At the r²SCAN level, tetragonal Ga2AuPt9 in P4/mmm shows an imaginary part of the interband dielectric function at 3 eV of 13 and an imaginary part of the interband dielectric function at 5 eV of 5.8. At the r²SCAN level, Nb3Al2 in P4/mbm shows an imaginary part of the interband dielectric function at 3 eV of 17 and an imaginary part of the interband dielectric function at 5 eV of 9.6. According to r²SCAN, SrCaRu2Si2 in P4mm has an imaginary part of the interband dielectric function at 3 eV of 8.4 and an imaginary part of the interband dielectric function at 5 eV of 7.1. According to r²SCAN, tetragonal AlTaHf2 in P4/mmm has an imaginary part of the interband dielectric function at 3 eV of 16 and an imaginary part of the interband dielectric function at 5 eV of 8.6. At the r²SCAN level, monoclinic Ga4In5Zn in C2/m shows an imaginary part of the interband dielectric function at 0.5 eV of 275, an imaginary part of the interband dielectric function at 0.75 eV of 171, an imaginary part of the interband dielectric function at 1 eV of 95, an imaginary part of the interband dielectric function at 1.25 eV of 58, an imaginary part of the interband dielectric function at 1.5 eV of 38 and an imaginary part of the interband dielectric function at 2 eV of 17. At the r²SCAN level, tetragonal RhMnZr2 in P4/mmm shows an imaginary part of the interband dielectric function at 3 eV of 12 and an imaginary part of the interband dielectric function at 5 eV of 11. At the r²SCAN level, orthorhombic Cu2LaSb2 in Cmcm shows an imaginary part of the interband dielectric function at 0.5 eV of 45, an imaginary part of the interband dielectric function at 0.75 eV of 31, an imaginary part of the interband dielectric function at 1 eV of 20, an imaginary part of the interband dielectric function at 1.25 eV of 16, an imaginary part of the interband dielectric function at 1.5 eV of 14 and an imaginary part of the interband dielectric function at 2 eV of 16. At the r²SCAN level, MnCoAs2 in P-3m1 shows an imaginary part of the interband dielectric function at 3 eV of 10 and an imaginary part of the interband dielectric function at 5 eV of 10. At the r²SCAN level, Y2CuGe3 in Pmm2 shows an imaginary part of the interband dielectric function at 3 eV of 14 and an imaginary part of the interband dielectric function at 5 eV of 8.8. According to r²SCAN, rhombohedral ScY2Ca in R3m has an imaginary part of the interband dielectric function at 3 eV of 7.2 and an imaginary part of the interband dielectric function at 5 eV of 3.3. At the r²SCAN level, trigonal Ti4Ge2CN in P-3m1 shows an imaginary part of the interband dielectric function at 0.5 eV of 44, an imaginary part of the interband dielectric function at 0.75 eV of 35, an imaginary part of the interband dielectric function at 1 eV of 34, an imaginary part of the interband dielectric function at 1.25 eV of 21, an imaginary part of the interband dielectric function at 1.5 eV of 18 and an imaginary part of the interband dielectric function at 2 eV of 18. At the r²SCAN level, monoclinic AgCu3 in C2/c shows an imaginary part of the interband dielectric function at 0.5 eV of 19, an imaginary part of the interband dielectric function at 0.75 eV of 4.7, an imaginary part of the interband dielectric function at 1 eV of 1.9, an imaginary part of the interband dielectric function at 1.25 eV of 0.94, an imaginary part of the interband dielectric function at 1.5 eV of 0.59 and an imaginary part of the interband dielectric function at 2 eV of 5.7. At the r²SCAN level, orthorhombic Zn2Cu3Ca in Cmcm shows an imaginary part of the interband dielectric function at 0.5 eV of 90, an imaginary part of the interband dielectric function at 0.75 eV of 50, an imaginary part of the interband dielectric function at 1 eV of 43, an imaginary part of the interband dielectric function at 1.25 eV of 37, an imaginary part of the interband dielectric function at 1.5 eV of 26 and an imaginary part of the interband dielectric function at 2 eV of 13. According to r²SCAN, La2Zn2Ge3 in Cmcm has an imaginary part of the interband dielectric function at 0.5 eV of 83, an imaginary part of the interband dielectric function at 0.75 eV of 55, an imaginary part of the interband dielectric function at 1 eV of 44, an imaginary part of the interband dielectric function at 1.25 eV of 28, an imaginary part of the interband dielectric function at 1.5 eV of 20 and an imaginary part of the interband dielectric function at 2 eV of 19. According to r²SCAN, LaY5Se6 in C2/m has an imaginary part of the interband dielectric function at 3 eV of 1.3 and an imaginary part of the interband dielectric function at 5 eV of 6.2. According to r²SCAN, SrRh2B2 in I4/mmm has an imaginary part of the interband dielectric function at 3 eV of 9.1 and an imaginary part of the interband dielectric function at 5 eV of 7.6. According to r²SCAN, orthorhombic Sn3Zn2Ba3 in Cmcm has an imaginary part of the interband dielectric function at 3 eV of 15 and an imaginary part of the interband dielectric function at 5 eV of 5.5. At the r²SCAN level, MoMnRh2 in I4/mmm shows an imaginary part of the interband dielectric function at 3 eV of 32 and an imaginary part of the interband dielectric function at 5 eV of 8.7. At the r²SCAN level, SrCaAl2 in Cmcm shows an imaginary part of the interband dielectric function at 0.5 eV of 52, an imaginary part of the interband dielectric function at 0.75 eV of 26, an imaginary part of the interband dielectric function at 1 eV of 14, an imaginary part of the interband dielectric function at 1.25 eV of 15, an imaginary part of the interband dielectric function at 1.5 eV of 12 and an imaginary part of the interband dielectric function at 2 eV of 16. According to r²SCAN, tetragonal AgCuMg6 in I4/mmm has an imaginary part of the interband dielectric function at 3 eV of 3.5 and an imaginary part of the interband dielectric function at 5 eV of 1.2. At the r²SCAN level, orthorhombic Al2W in Cmcm shows an imaginary part of the interband dielectric function at 0.5 eV of 20, an imaginary part of the interband dielectric function at 0.75 eV of 13, an imaginary part of the interband dielectric function at 1 eV of 23, an imaginary part of the interband dielectric function at 1.25 eV of 16, an imaginary part of the interband dielectric function at 1.5 eV of 13 and an imaginary part of the interband dielectric function at 2 eV of 14. According to r²SCAN, tetragonal AlRh5Sc4 in P4/mmm has an imaginary part of the interband dielectric function at 3 eV of 7.2 and an imaginary part of the interband dielectric function at 5 eV of 14. At the r²SCAN level, tetragonal Pd9NbMg2 in P4/mmm shows an imaginary part of the interband dielectric function at 0.5 eV of 48, an imaginary part of the interband dielectric function at 0.75 eV of 38, an imaginary part of the interband dielectric function at 1 eV of 29, an imaginary part of the interband dielectric function at 1.25 eV of 29, an imaginary part of the interband dielectric function at 1.5 eV of 38 and an imaginary part of the interband dielectric function at 2 eV of 33. At the r²SCAN level, Hf3PtAl3Ge2 in P-62m shows an imaginary part of the interband dielectric function at 3 eV of 18 and an imaginary part of the interband dielectric function at 5 eV of 12.